DFT results

Q: What does optB88-vdW give for pyrite-type MgO2 ((001) plane strained biaxially by -1%)?
A: The E_strain is 1.049 meV/atom and the mean in-plane stress (negative in compression) is -2.812 GPa.

Task: estimate the optPBE-vdW result for CaN6 in Fddd.
Answer: cell volume per atom 13.5 Å³/atom

Q: What does PBEsol give for LuBa2O3Cl in P4/nmm, #129?
A: The formation energy per atom is -3.06 eV per atom.

Task: estimate the optB88-vdW result for MnP-type PdSi ((100) plane strained biaxially by -3.6%).
Answer: DOS near EF (about ±0.2 eV) 0.266 states/eV per atom

Q: What does r2SCAN give for GeV3C3Sn in Amm2, #38?
A: The lowest ω_opt(Γ) (< 0 if imaginary) is 77.33 cm-1.

Task: estimate the rev-vdW-DF2 result for PbAgTeF in P4/nmm, #129 (under 1.5 GPa pressure).
Answer: calculated minimum direct band gap 1.488 eV

Q: What does r2SCAN give for Ga2AlNAs2 in Cm?
A: The density is 5.010 g/cm3, the mean distance to the closest neighbouring atom is 2.112 Å, the a-axis lattice constant is 12.37 Å, the b lattice parameter is 3.743 Å, the lattice parameter c is 5.201 Å and the lattice angle β of the conventional cell is 114.6 degrees.

Task: estimate the HSE06 result for Pd3Ge in Pm-3m (on the lattice of Pd3Sn).
Answer: calculated band gap 0.00 eV

Q: What does r²SCAN+rVV10 give for Ag2Au3 in C2/m, #12 ((001) plane strained biaxially by -1.2%)?
A: The cell volume per atom is 17.0 Å³/atom.

Q: What does r2SCAN give for MgIr2Sn2 in P-3m1?
A: The cell volume per atom is 18.8 Å³/atom.

Task: estimate the SevenNet-0+D3(BJ) (machine-learned potential) result for Mg4HgZnO6 in P-3m1.
Answer: formation energy per atom -2.17 eV per atom

Q: What does HISS+SOC give for Ru2HfB2 in I4/mmm, #139 (remark: doubtful: this method may have relaxed the cell to another structure than the given one)?
A: The lowest ω_opt(Γ) (< 0 if imaginary) is 43.48 cm-1.

Task: estimate the HSE06 result for ordered Si0.5Sn0.25Ge0.25 in Cc, #9.
Answer: mean separation ⟨d⟩ between germanium and its 4 closest neighbors 2.524 Å and mean separation ⟨d⟩ between tin and its 4 closest neighbors 2.613 Å

Q: What does HSEsol give for Al3B2P3As2 in R3m, #160 ((0001) plane strained biaxially by -0.75%) (remark: without LO-TO splitting)?
A: The ω_max(Γ) is 766 cm-1.

Task: estimate the HSE03 result for AlNiCo2 in P4/mmm, #123 (uniaxial [110] strain of -2%).
Answer: DOS near EF (about ±0.2 eV) 0.311 states/eV per atom, spin polarisation of the electronic states near the Fermi level -1.69 %, highest spin magnetic moment among all atomic sites 1.985 Bohr magnetons, E_strain 5.770 meV/atom and σ (uniaxial, tension positive) -7.961 GPa

Q: What does mBEEF give for IrY2Si in Amm2, #38?
A: The DOS near EF (about ±0.2 eV) is 0.634 states/eV per atom and the average electron speed at the Fermi level is 3.279 10⁵ m/s.

Q: What does LDA give for AuRbC2 in P42/mmc, #131 (remark: doubtful: it relaxed to a cell whose proportions differ from the given one's by over 8%)?
A: The maximum phonon frequency at Γ (simulation cell) is 2028 cm-1.

Task: estimate the PBEsol result for Sr3S2Se in P-3m1, #164.
Answer: lowest ω_opt(Γ) (< 0 if imaginary) 84.52 cm-1, average high-frequency dielectric constant 5.042, mean phonon thermal conductivity κph at a temperature of 300 K 6.806 W/m-K, lattice contribution to the thermal conductivity normal to the c axis at 300 K 6.831 W/m-K, κL along the c axis at 300 K 6.756 W/m-K and mean phonon thermal conductivity κph at 300 K, excluding phonon-isotope scattering 6.923 W/m-K

Task: estimate the PBEsol result for Ga2In3Sc3N8 in P2/m, #10 ((010) plane strained biaxially by +1.2%) (remark: without LO-TO splitting).
Answer: ω_max(Γ) 613 cm-1

Task: estimate the LDA result for ZnAuLaP2 in P3m1, #156.
Answer: cell volume per atom 19.7 Å³/atom

Q: What does HSE06 give for ordered Ba0.5Ca0.5 in R-3m, #166?
A: The DOS near EF (about ±0.2 eV) is 1.138 states/eV per atom and the average electron speed at the Fermi level is 2.899 10⁵ m/s.

Q: What does HSE06 give for Cd2ZnTe3 in P3m1?
A: The calculated minimum direct band gap is 1.546 eV.

Task: estimate the MS-PBEl result for Ir5Nb3 in Amm2, #38.
Answer: DOS near EF (about ±0.2 eV) 0.611 states/eV per atom

Q: What does PBEsol give for HgRuSr2O6 in C2/m, #12 (at the lattice parameters of Sr2RuZnO6)?
A: The lowest ω_opt(Γ) (< 0 if imaginary) is -124.0 cm-1.